Calculated properties

Pb2CdSeTe2 (space group I4mm), +2% biaxial strain in the (001) plane
functional: PET-MAD-S 1.6 (machine-learned potential)
energy relative to the unstrained structure: 7.210 meV per atom
half-trace of the in-plane stress tensor (compression negative): 1.748 GPa

rhombohedral Sb$_2$Se$_2$Te (space group R-3m, no. 166), -1% biaxial strain in the (0001) plane
functional: PET-MAD-S 1.6+D3(BJ) (machine-learned potential)
remark: without LO-TO splitting
highest Γ-point phonon frequency: 211 1/cm

orthorhombic Mo$_3$SnTe$_8$ (space group Pmm2, no. 25), +4.5% shear strain between [100] and [001]
functional: DFT-LDA
mean density of states in a window of roughly ±0.4 eV centred on E$_F$: 0.384 states/eV per atom
energy relative to the unstrained structure: 6.296 meV per atom
shearing stress (τ): 1.748 GPa

orthorhombic Co$_2$C (dicobalt carbide) (space group Pnnm, no. 58), +3.6% biaxial strain in the (001) plane, other dimensions held
functional: DFT (PBE)
mean density of states in a window of roughly ±0.2 eV centred on E$_F$: 1.087 states/eV per atom
energy relative to the unstrained structure: 37.01 meV per atom
half-trace of the in-plane stress tensor (compression negative): 16.02 GPa

hexagonal Ti$_6$AlSiC$_4$ (space group P-6m2, no. 187), at 2 GPa
functional: DFT (PBE)
mean density of states in a window of roughly ±0.4 eV centred on E$_F$: 0.313 states/eV per atom

tetragonal Tl$_2$ClBr (space group P4/mmm, no. 123)
functional: revPBE
remark: doubtful: it includes the strain energy of another functional's geometry
enthalpy of formation: -0.89 eV per atom

tetragonal Mg$_2$CaSn$_2$S$_5$ (space group I4/mmm, no. 139)
functional: SevenNet-0 (machine-learned potential)
incompressibility: 56 GPa

Ru2Si (space group P63/mmc), at 6 GPa
functional: DFT (PBEsol)
mean density of states in a window of roughly ±0.2 eV centred on E$_F$: 1.281 states/eV per atom

orthorhombic Fe$_3$Co$_4$PtPd$_4$ (space group Pmm2, no. 25), -1.5% biaxial strain in the (010) plane
functional: DFT (PBEsol)
longest center-to-vertex distance in the Pd coordination polyhedron: 2.643 Å
ε$_{zz}$ (z normal to the (010) plane): 1.758 %

orthorhombic KScTi$_2$O$_6$ (space group Amm2, no. 38)
functional: MACE-MPA-0 (machine-learned potential)
remark: without LO-TO splitting
highest Γ-point phonon frequency: 790 1/cm

Sc4In4AlGaN10 (space group Pm)
functional: DFT (PBEsol)
enthalpy of formation: -0.84 eV per atom

SnZnO2 (space group P3m1)
functional: r2SCAN meta-GGA
remark: without LO-TO splitting
highest Γ-point phonon frequency: 487 1/cm

PdNiGe2 (space group Pmn21), +2.25% biaxial strain in the (001) plane
functional: optB88-vdW
mean density of states in a window of roughly ±0.2 eV centred on E$_F$: 0.307 states/eV per atom

monoclinic Ni$_4$SiGe$_3$ (space group Pm, no. 6), +1% biaxial strain in the (001) plane
functional: PET-OMAD-S (machine-learned potential)
average volume per atom: 12.9 Å^3/atom

cubic MoCo (space group Pm-3m, no. 221)
functional: DFT (PBEsol)
remark: not the ground state
theoretical bandgap energy: 0.00 eV

tetragonal NaInTe$_2$ (space group I4/mcm, no. 140)
functional: r2SCAN meta-GGA
theoretical minimum direct band gap: 1.172 eV

TaNbCN (space group P63mc)
functional: PET-OMat-S (machine-learned potential)
VRH shear modulus G: 162.2 GPa
E$_{VRH}$: 410.0 GPa
elastic stiffness c11: 503.4 GPa
elastic stiffness c12: 148.5 GPa
elastic stiffness c13: 198.1 GPa
elastic stiffness c33: 514.5 GPa

α-NaAlO2 (space group R-3m), +2.4% biaxial strain in the (0001) plane, other dimensions held
functional: DFT (PBEsol)
remark: doubtful
harmonic average of the effective mass of holes over crystal directions: 2.126 m₀

monoclinic PtIrNi$_2$Si$_4$ (space group Pm, no. 6)
functional: r2SCAN meta-GGA
mean density of states in a window of roughly ±0.2 eV centred on E$_F$: 0.265 states/eV per atom

rhombohedral Ga$_5$ScN$_6$ (space group R3, no. 146)
functional: MACE-MPA-0+D3(BJ) (machine-learned potential)
elastic stiffness c44: 73.58 GPa
Poisson's ratio from the Hill-averaged bulk and shear moduli: 0.278
polycrystalline longitudinal elastic wave velocity v$_l$: 6.987 km s⁻¹
polycrystalline shear wave velocity: 3.875 km s⁻¹
Debye temperature from elastic constants: 565.5 K

WO3 (space group P-421m), +1% uniaxial strain along [110]
functional: r2SCAN meta-GGA
theoretical bandgap energy: 1.74 eV
measured: unstrained WO3 (phase not stated): band gap 2.7 eV (indirect, approximate)

CdSnSiGeO7 (space group P1), -2.4% uniaxial strain along [010]
functional: r2SCAN meta-GGA
longest center-to-vertex distance in the O coordination polyhedron: 1.764 Å
⟨ε$_⊥$⟩: 0.888 %

W2O5 (space group Cmmm), +1% biaxial strain in the (001) plane
functional: rev-vdW-DF2
mean density of states in a window of roughly ±0.2 eV centred on E$_F$: 0.273 states/eV per atom
energy relative to the unstrained structure: 3.923 meV per atom
half-trace of the in-plane stress tensor (compression negative): 5.058 GPa

hexagonal MgSc$_2$C$_2$ (space group P-6m2, no. 187)
functional: AM05
remark: without LO-TO splitting
highest Γ-point phonon frequency: 595 1/cm